{"formula": "bare Ru(0001) slab", "case": "reaction Ru(tmm)(CO)3 → Ru(tmm)(CO)2* + CO* (Ru(tmm)(CO)3 = tricarbonyl(trimethylenemethane)ruthenium) at a full inhibitor layer of trimethylamine (bound by NMe3 → C3H8N* + ½ H2; 3.2 per nm²), 1.57 nm² slab cell, gas phase at 10 Pa", "xc": "transition-state theory on r²SCAN+rVV10", "remark": "not checked against measurements; from a constrained structure, not a true saddle; other bonds change too; the inhibitors move aside, over an unknown barrier; the top may be a constrained point on the way into the layer; with estimated vibrations", "lg(A/s⁻¹) for the forward reaction of the adsorbed reactant, T = 250 °C": 12.8, "log10 of the rate constant from the adsorbed state in s⁻¹ at 250 °C": 1.3}
{"formula": "wurtzite CoO(0001) with 5.7 bridging OH per nm² (a model of native cobalt oxide)", "case": "reaction C6H6N* + H2O → aniline + OH* at a full inhibitor layer of aniline (bound by aniline + OH* → C6H6N* + H2O; 3.6 per nm²), 1.40 nm² surface unit cell", "xc": "rev-vdW-DF2//r²SCAN+rVV10", "remark": "r2SCAN+rVV10 missed its lab check on layers' densities and losses; this method nearly closes the oxide's gap", "transition-state energy relative to the separated reactants [eV]": -0.53, "energy change of reaction from isolated reactants to adsorbed products [eV]": -0.56, "reaction energy including product desorption, relative to the separated reactants [eV]": 0.37, "ΔE, separated reactants → separated products, annealed surface [eV]": -0.02, "product desorption energy [eV]": 0.93}
{"formula": "a 4-atom Rh cluster on Cu(111)", "case": "lowest form found, unreacted with the surface", "xc": "RPBE", "remark": "the same calculation in r2SCAN+rVV10 missed its lab check", "E_b = [n E_adatom/slab − E_cluster/slab − (n − 1) E_slab]/n [eV]": 0.84, "energy required to detach a single atom from the cluster onto the bare surface as an isolated adatom [eV]": 1.28, "E_form per atom (vs. bulk metal) [eV]": 1.16, "cohesive energy per atom of the adsorbed cluster, including its bonding to the surface, vs. free atoms (positive = bound) [eV]": 3.82, "energy required to break up into separate 2- and 2-atom clusters on the surface [eV]": 1.57}
{"formula": "B2La5N6", "sg": "C2/m, no. 12", "case": "relaxed using the r2SCAN functional, b the shortest axis and a the longest", "xc": "r²SCAN + Boltzmann transport with a constant relaxation time", "remark": "this method missed its lab check on Hall coefficients for a constant mean free path; so anisotropic that a polycrystal's value can lie far from the mean", "295 K ordinary Hall coeff. (low field, avg. over directions, − for electrons, + for holes) [×10⁻¹⁰ m³/C]": -23.2}